Calculated properties

## In₄PAsSb₂ (No. 8), +3% biaxial strain parallel to (001)
PBEsol results
maximum first-shell In–neighbour separation r_max: 2.877 angstrom
ε_⊥ (normal to the (001) plane): -2.839 %

## TlInAsBr (No. 69), -1.5% biaxial strain parallel to (001)
PBE results
maximum first-shell In–neighbour separation r_max: 3.027 angstrom
ε_⊥ (normal to the (001) plane): 1.438 %

## ordered In₀.₇₅Ga₀.₂₅As (No. 38), external pressure of 4 GPa
PBE results
maximum first-shell In–neighbour separation r_max: 2.635 angstrom
(V − V_0)/V_0: -6.517 %

## In₂B₄N₃P₃ (No. 38)
PBE+D3(BJ) results
maximum first-shell In–neighbour separation r_max: 2.211 angstrom

## In2PbP2 (Cmcm), -0.8% uniaxial strain along [100]
PBEsol results
maximum first-shell In–neighbour separation r_max: 3.199 angstrom
⟨ε_⊥⟩: 0.114 %

## ordered Ga₁.₅In₀.₅O₃ (No. 8), external pressure of 5 GPa
PBE results
maximum first-shell In–neighbour separation r_max: 2.195 angstrom
(V − V_0)/V_0: -3.295 %

## InBNSb (No. 8), external pressure of 1 GPa
PBE+D3(BJ) results
maximum first-shell In–neighbour separation r_max: 2.372 angstrom
(V − V_0)/V_0: -3.087 %

## In₃Na₅O₄ (No. 25), -0.5% uniaxial deformation along [010]
r2SCAN results
maximum first-shell In–neighbour separation r_max: 2.258 angstrom

## In₃AlNSb₃ (No. 25), +1% biaxial strain parallel to (001)
PBE results
maximum first-shell In–neighbour separation r_max: 2.832 angstrom
ε_⊥ (normal to the (001) plane): -1.231 %

## ordered Sc₀.₅In₀.₅N (No. 12), +1.5% biaxial strain parallel to (001)
r2SCAN results
maximum first-shell In–neighbour separation r_max: 2.366 angstrom
ε_⊥ (normal to the (001) plane): -1.167 %

## InGa₅Se₄S₂ (No. 8), +1.2% biaxial strain parallel to (100)
PBE+D3(BJ) results
maximum first-shell In–neighbour separation r_max: 2.638 angstrom
ε_⊥ (normal to the (100) plane): -1.333 %

## In₃AlP₂As₂ (No. 8), +4.5% biaxial strain parallel to (100)
PBEsol results
maximum first-shell In–neighbour separation r_max: 2.695 angstrom
ε_⊥ (normal to the (100) plane): -2.516 %